Calculated properties

non-crystalline Ga-Zn oxide of metal composition Ga:Zn = 2:1, O atom (bonded to 2 Ga and 1 Zn at 1.82 to 1.94 Å) (the higher in coupling of 2 such), non-defective cell, melt-quench realization 3; LAK on r2SCAN geometries (remark: such values missed their lab check; a learned potential made the glass); quadrupole coupling C_Q of ¹⁷O: 5.43 MHz
4H-SiC, O_{C}-Mg_{Si} associate, 4H polytype, charge +1, spin 1/2, on the hexagonal site of C and the quasi-cubic site of Si, about C1 symmetry, nucleus: Si with 4 C at 1.85 to 1.89 Å, 1.85 Å from the atom with the most spin, the lower in isotropic coupling's size of 2 such; DD-PBE0 on HSE06 geometries (remark: the isotropic part lacks core polarization); isotropic ²⁹Si hyperfine coupling a: 24.8 MHz; axial ²⁹Si hyperfine coupling b (A∥ = a + 2b): 0.37 MHz
w-AlN, H_{i}-Hf_{Al} associate, charge -1, spin 1/2, about C1 symmetry, nucleus: Al with 4 N at 1.88 to 1.95 Å, 3.01 Å from the atom with the most spin; r2SCAN on HSE06 geometries; quadrupole coupling eQVzz/h of ²⁷Al: -2.44 MHz; net spin on the atom (in its Voronoi cell): 0.137 electrons
Ru(0001)-(2×2) with 0.25 ML of O in hcp sites, C atom (in C2H6In; bonded to 3 H and In; one of 2 alike) of the adsorbed product of the step InMe3 → InMe2* + Me*, adsorption density 0.99 nm⁻²; r2SCAN ΔSCF on r2SCAN+rVV10 geometries (remark: its lab check passed, but had no case like this; the product may have lower forms); core-level C 1s binding energy (from the Fermi level, calibrated to one measured line): 284.37 eV
SiHCl2 adsorbed on Si-terminated MnP-type RhSi(011) (axes b < a < c) precovered with 4.4 PF3 per nm², A = 1.58 nm²; rev-vdW-DF2; shortest bond from adsorbate Cl to surface Si: 2.42 Å; shortest bond from adsorbate Si to surface Rh: 2.29 Å; longest Cl-Si bond length within the adsorbate: 2.22 Å; Si-H bond length within the adsorbate: 1.48 Å
ReF6 + H2O2 → Re(OOH)F5 + HF (gas-phase protonolysis); transition-state theory with Eckart tunneling on PW6B95-D3(BJ)//ωB97X-D3(BJ) (remark: the same calculation in ωB97M-V missed its lab check on rates; strong spin-orbit coupling is left out); log10 of the rate constant in cm³ molecule⁻¹ s⁻¹ (100 °C, high-pressure limit): -22.4; log10 of the rate constant in cm³ molecule⁻¹ s⁻¹ (200 °C, high-pressure limit): -20.7; log10 of the rate constant in cm³ molecule⁻¹ s⁻¹ (300 °C, high-pressure limit): -19.5; log10 of the rate constant in cm³ molecule⁻¹ s⁻¹ (400 °C, high-pressure limit): -18.7
glassy Y2Si2O7, one Ne atom, at one cell's bottleneck, in a ring of 3 Y, 2 Si and 5 O atoms, centred 1.42 Å from the nearest atom of the undisturbed glass, closest contact Ne to O 2.32 Å; rev-vdW-DF2 on r2SCAN+rVV10 geometries (remark: not checked against measurements; a learned potential made the glass; bonds of the glass change); barrier to permeation (highest point of the easiest path through the glass, relative to the free gas): 1.58 eV; barrier to diffusion (highest point of the easiest path through the glass, relative to the lowest site): 1.44 eV
amorphous Si36F8O68 representing fluorosilicate glass (SiOF) with 7 at.% F, reaction Si-O + H2S → Si-SH + H-O of one molecule with one Si-O bond, encounter complex at a reactive Si–O bond of 1.63 Å, one chosen for a low product, attacked Si bound to 4 O, leaving O bound to 2 Si, angle 128° to the bond; r2SCAN+rVV10 (remark: the glass is a bond-switching model); distance from the attacked Si to the leaving O: 1.63 Å; distance from the attacked Si to the molecule's S: 3.77 Å; distance from the molecule's S to the transferred H: 1.33 Å; distance from the leaving O to the transferred H: 3.48 Å
the gas-phase oxidative addition Mo(CH2CHCHCH2)2 + H2 → MoH2(CH2CHCHCH2)2; PW6B95-D3(BJ)//ωB97X-D3(BJ) (remark: the same calculation in ωB97M-V missed its lab check on activation energies; a lower saddle may exist); transition-state enthalpy at 298 K (relative to the separated reactants, triplet path, step 1 of 2): -1.5 kJ/mol
free-standing rock-salt (Fm-3m) GaN(110) slab with 10 cation layers, (2×2) surface cell of 50 Å², 5 H2O adsorbed per side; r2SCAN+rVV10 (remark: not checked against measurements); mean cation Bader charge in cation layer 1 (counted from the surface, mean of both faces): 1.81 e; mean cation Bader charge in cation layer 2 (counted from the surface, mean of both faces): 1.78 e; mean cation Bader charge in cation layer 3 (counted from the surface, mean of both faces): 1.74 e; mean cation Bader charge in cation layer 4 (counted from the surface, mean of both faces): 1.73 e; mean cation Bader charge in cation layer 5 (counted from the surface, mean of both faces): 1.73 e
OH-terminated α-Al2O3(0001) with terminal and bridging OH densities of 5.1 and 5.1 nm⁻², respectively, C atom (bonded to H and 2 C; one of 3 alike) of intact adsorbed pyridine, adsorption density 0.73 nm⁻²; r2SCAN ΔSCF on r2SCAN+rVV10 geometries (remark: not checked against measurements; a bond of the surface opens); core-level C 1s binding-energy shift (relative to C bonded to H and 2 C in gaseous pyridine, a mean over 3 such atoms): 0.60 eV; initial-state part of the C 1s shift (relative to C bonded to H and 2 C in gaseous pyridine, a mean over 3 such atoms): 1.51 eV; final-state (screening) part of the C 1s shift (relative to C bonded to H and 2 C in gaseous pyridine, a mean over 3 such atoms): -0.91 eV
gaseous Cr(CO)4(NMe3), name: tetracarbonyl(trimethylamine)chromium; binary-encounter-Bethe (BEB) theory on G0W0 levels//ωB97X-D3(BJ) (remark: not checked against measurements); electron-impact ionization rate coefficient (Maxwellian electrons, kT = 2 eV): 1.2e-15 m³/s; electron-impact ionization rate coefficient (Maxwellian electrons, kT = 3 eV): 6.6e-15 m³/s; electron-impact ionization rate coefficient (Maxwellian electrons, kT = 5 eV): 3.6e-14 m³/s; electron-impact ionization rate coefficient (Maxwellian electrons, kT = 10 eV): 1.8e-13 m³/s